We ran AM05 on PtNiGa2 (P4/mmm) and found that its lowest optical phonon at the zone centre (negative if imaginary) is 74.28 cm⁻¹.

When cubic perovskite PbSnO3 (Pm-3m) is calculated with SevenNet-l3i5 (machine-learned potential), the lowest optical phonon at the zone centre (negative if imaginary) is -109.6 cm⁻¹.

When Ti<sub>3</sub>SSe<sub>5</sub> (#156) is calculated with optB88-vdW, the lowest optical phonon at the zone centre (negative if imaginary) is 20.16 cm⁻¹.

When wurtzite BN (-1.2% strain applied along the [1-100] axis) is calculated with GGA-PBE, the lowest optical phonon at the zone centre (negative if imaginary) is 471.6 cm⁻¹, the mean electronic relative permittivity is 4.617 and the long-wavelength refractive index (mean over directions) is 2.149. In experiments on unstrained BN (cubic, F-43m), the electronic permittivity is 4.5 (300 K). In experiments on unstrained BN (zincblende, F-43m), the refractive index is 2.117 (visible range).

We ran SevenNet-0 (machine-learned potential) on Hf<sub>2</sub>ZrN<sub>2</sub> (#160) and found that its lowest optical phonon at the zone centre (negative if imaginary) is 73.13 cm⁻¹.

When AlGa<sub>5</sub>N<sub>6</sub> (#8) is calculated with GFN1-xTB (tight binding), the lowest optical phonon at the zone centre (negative if imaginary) is 96.80 cm⁻¹.

We ran PET-OMAD-S (machine-learned potential) on LaRu<sub>2</sub>As<sub>2</sub> (#139) and found that its lowest optical phonon at the zone centre (negative if imaginary) is 88.84 cm⁻¹.

We ran optB86b-vdW on Co<sub>2</sub>P (#225) (in the Ir<sub>2</sub>P lattice) and found that its lowest optical phonon at the zone centre (negative if imaginary) is 173.2 cm⁻¹.